{"formula": "diamond cubic Si", "sg": "Fd-3m", "case": "C on Si's site next to interstitial Cl, net spin 1 μB at charge 0 and 0 μB at charge -1, in a metastable form at charge -1", "xc": "HISS", "remark": "one charge would lose its carrier to a band", "mass-weighted displacement ΔQ between the charge states (0/-1) [amu^½ Å]": 1.28, "largest displacement of an atom between the charge states (0/-1) [Å]": 0.19}
{"formula": "low quartz (SiO₂)", "case": "complex of a substitutional F impurity at the O site and an O vacancy defect (F_O–Vac_O), net spin moment: 1 μB for charge 0, 0 μB for charge -1, metastable defect configuration for charge 0", "xc": "DD-r2SCAN", "remark": "it has rearranged away from the named sites", "mass-weighted displacement ΔQ between the charge states (0/-1) [amu^½ Å]": 7.90, "largest displacement of an atom between the charge states (0/-1) [Å]": 0.74}